compound	space group	functional	BSiGeAs–BSiGeP mixing energy (P-4 endmembers as reference) [meV atom⁻¹]
B4Si4Ge4As3P	#3	r2SCAN	3.926